| formula | symmetry | system | functional | remark | result |
|---|---|---|---|---|---|
| Ag₃₇Bi₂ intermetallic | P3̄ | (0001) facet, slab: large | learned potential, on a structure that it relaxed and DFT didn't | - | ΔE_S* (MLFF energy and relaxation, not DFT-relaxed) 0.44 eV |
| Sr3La2Pb3 | P63/mcm | - | DFT (r2SCAN) | - | ρ_calc 6.33 g/cm3; decomposition energy ΔEd (compound minus competing phases) 43 meV/atom; cohesive energy (E_coh) 3.44 eV atom⁻¹; D(EF) 0.17 per eV per atom |
| SrCdO₂ (strontium cadmium oxide) | R3̄m | - | hybrid DFT (HSE06) | - | magnetic moment 0.00 μB per atom |
| CuRu₂O₆ (copper ruthenium oxide) | P1̄ | - | r2SCAN+U | the magnetic order is undecided | max. atomic moment 1.29 μ_B; magnetisation μ0M 0.00 T; E(lowest non-FM order) − E(FM) -186 meV per magnetic atom |
| NaYBi₂MgI₁₂ | P312 | - | hybrid DFT (HSE06) | - | calculated direct band gap 3.79 eV |
| MnCo | P4/mmm | - | DFT (r2SCAN) | - | incompressibility 136 GPa |
| KCuZrS₃ (potassium copper zirconium sulfide) | Cmcm | - | DFT (r2SCAN) | - | atomic volume 21.6 Å³/atom |
| CsCu₆O₈ (cesium copper oxide) | Pmmm | - | DFT (r2SCAN) | with most of the surface rearranged | Wulff-averaged surface energy 0.41 J/m²; percentage of total facet area from the dominant form in the equilibrium morphology 47 %; particle flatness (Wulff model) 2.16; particle elongation (Gibbs–Wulff construction) 1.51; sphericity of the Wulff shape 0.77; formation energy of a 5-nanometer particle -0.750 eV atom⁻¹ |
| Ba4Sr8Ca4LaAsS16 | I4/m | - | r2SCAN+rVV10 | - | magnetic moment 0.00 μB per atom |
| TiTa₂C₃ (titanium tantalum carbide) | Immm | - | DFT (r2SCAN) | - | atomic volume 10.8 Å³/atom |
| BaNb₂O₄ (barium niobium oxide) | Pbcm | - | DFT (r2SCAN) | - | E_f -2.85 eV atom⁻¹ |
| Ti2GaGeC | Pnma | (001) surface | DFT (r2SCAN) | - | surface energy γ 1.57 J/m² |